Calculations on the reaction O-Ni(C5H5)* + NH3 → O-Ni(NH2)* + CpH (co-reactant's ligand exchange; following O-H* + NiCp2 → O-Ni(C5H5)* + CpH; the grafted Ni is bonded to one O of the surface) on alpha-cristobalite SiO₂ (101) surface, single silanol coverage 4.9 /nm² (1.63 nm² slab cell) with r²SCAN+rVV10 yield a d_Ni-N (new bond, final state) of 1.77 Å.